At the ωB97M-V//ωB97X-D3(BJ) level, the gas-phase reaction Si(OCH3)3(CH2CH2CH3) + Si(NH2)4 → Si(NH2)3(NHSi(OCH3)2(CH2CH2CH3)) + CH3OH (second reactant: a molecular model of an amino group; surface modeled: silicon nitride) (remark: not checked against measurements) shows an enthalpic barrier at 298 K from infinitely separated reactants along the singlet reaction path of 105.0 kJ/mol.
At the RPBE//ωB97M-V level, the gas-phase reaction CH3F → CHF + H2 (remark: the same calculation in ωB97M-V missed its lab check on main-group barriers) shows a single-step activation enthalpy at 298 K of 375.6 kJ/mol.
According to ωB97M-V//PBE0-D3(BJ), the gas-phase reaction B(OiPr)3 + H2O → B(OH)(OiPr)2 + iPrOH (remark: not checked against measurements; the barrier from the reactants' complex may be much higher) has an apparent enthalpy barrier of the single step at 298 K, relative to infinitely separated reactants of 89.1 kJ/mol, a one-step free-energy barrier at T = 298 K and p = 1 bar, measured from the isolated reactants of 135 kJ/mol, a one-step free-energy barrier at T = 500 K and p = 1 bar, measured from the isolated reactants of 166 kJ/mol and a one-step free-energy barrier at T = 700 K and p = 1 bar, measured from the isolated reactants of 197 kJ/mol.
At the ωB97M-V//PBE0-D3(BJ) level, the gas-phase reaction AsI3 + NH3 → AsI2(NH2) + HI (remark: not checked against measurements; the saddle lies below the separated products; the barrier from the reactants' complex may be much higher) shows an apparent enthalpy barrier of the single step at 298 K, relative to infinitely separated reactants of 55.2 kJ/mol, a one-step free-energy barrier at T = 298 K and p = 1 bar, measured from the isolated reactants of 96 kJ/mol, a one-step free-energy barrier at T = 500 K and p = 1 bar, measured from the isolated reactants of 125 kJ/mol and a one-step free-energy barrier at T = 700 K and p = 1 bar, measured from the isolated reactants of 152 kJ/mol.
At the ωB97M-V//PBE0-D3(BJ) level, the gas-phase reaction Zr(tBu)4 → ZrH(tBu)3 + Me2C=CH2 (remark: not checked against measurements) shows a single-step enthalpy barrier at 298 K of 137.7 kJ/mol, a ΔG‡ (298 K, 1 bar), one step of 139 kJ/mol, a ΔG‡ (500 K, 1 bar), one step of 139 kJ/mol and a ΔG‡ (700 K, 1 bar), one step of 140 kJ/mol.
At the ωB97M-V//ωB97X-D3(BJ) level, the gas-phase reaction MoOCl4 + SiCl(OSiH3)3 → Mo(OSi(OSiH3)3)Cl5 (second reactant: a molecular model of a chloride; surface modeled: silica) (remark: not checked against measurements) shows an enthalpic barrier at 298 K from infinitely separated reactants along the singlet reaction path of 118.9 kJ/mol.
According to ωB97M(2)//PBE0-D3(BJ), the gas-phase reaction TaF4(OEt) → TaHF4 + MeCHO (remark: not checked against measurements; the saddle lies below the separated products) has a single-step enthalpy barrier at 298 K of 185.4 kJ/mol.
According to r2SCAN-D4//PBE0-D3(BJ), the gas-phase reaction SiI3CH2CHCH2 → SiI2CHCHCH2 + HI (remark: the same calculation in ωB97M-V missed its lab check on main-group barriers; the saddle lies below the separated products) has a single-step activation enthalpy at 298 K of 257.4 kJ/mol.
At the ωB97M-V//PBE0-D3(BJ) level, the gas-phase reaction Al(NEtMe)3 → Al(NHMe)(NEtMe)2 + C2H4 (remark: not checked against measurements) shows a single-step enthalpy barrier at 298 K of 282.9 kJ/mol, a ΔG‡ (298 K, 1 bar), one step of 282 kJ/mol, a ΔG‡ (500 K, 1 bar), one step of 282 kJ/mol and a ΔG‡ (700 K, 1 bar), one step of 282 kJ/mol.
At the ωB97M-V//PBE0-D3(BJ) level, the gas-phase reaction Sn(NMe2)4 + NH3 → Sn(NH2)(NMe2)3 + HNMe2 (remark: not checked against measurements; the barrier from the reactants' complex may be much higher) shows an apparent enthalpy barrier of the single step at 298 K, relative to infinitely separated reactants of 36.4 kJ/mol, a one-step free-energy barrier at T = 298 K and p = 1 bar, measured from the isolated reactants of 81 kJ/mol, a one-step free-energy barrier at T = 500 K and p = 1 bar, measured from the isolated reactants of 111 kJ/mol and a one-step free-energy barrier at T = 700 K and p = 1 bar, measured from the isolated reactants of 139 kJ/mol.
According to PW6B95-D3(BJ)//ωB97X-D3(BJ), the gas-phase oxidative addition Rh(acac) + SiH2Cl2 → Rh(SiH2Cl)(acac)Cl (acac: acetylacetonate) (remark: the same calculation in ωB97M-V missed its lab check on activation energies; a ground state's spin is unsure) has a ΔH‡ (298 K, triplet path, vs. separated reactants) of -72.0 kJ/mol.
At the PW6B95-D3(BJ)//ωB97X-D3(BJ) level, the gas-phase formation of CoH(CO)3 and SiHCl2CH2CHCH2 from Co(CH2CHCH2)(CO)3 and SiH2Cl2 via ligand exchange (remark: not checked against measurements; part of the path wasn't followed, so the barrier may be higher) shows an enthalpic barrier at 298 K from infinitely separated reactants along the singlet reaction path of 102.2 kJ/mol.